ordered In₀.₂Ga₀.₄Al₀.₄Sb in R3m
functional: PBEsol
VRH shear modulus G: 26.97 GPa
polycrystalline Young's modulus (Hill): 68.55 GPa
elastic modulus C11: 89.35 GPa
elastic modulus C12: 32.14 GPa
elastic modulus C13: 27.22 GPa
elastic modulus C33: 97.40 GPa